monoclinic Nd11As12Se11 (space group No. 6), along: 1 0 0
functional: r2SCAN+rVV10
peak tensile stress σ_max of the ideal crystal: 4.2 GPa
strain at ultimate tensile strength (UTS): 5 %

orthorhombic Ta-Pd-Hg compound Ta3Pd6Hg2 (space group No. 59), along: 0 0 1
functional: r2SCAN+rVV10
peak tensile stress σ_max of the ideal crystal: 4.8 GPa
strain at ultimate tensile strength (UTS): 9 %